Computed values

W₂MoSe₃Te₃ (space group Cm) was studied in HSE06 hybrid DFT (remark: doubtful: it includes the strain energy of another functional's geometry), where its mixing energy relative to MoSeTe and WSeTe in the R3m structure equals -2.136 meV/atom.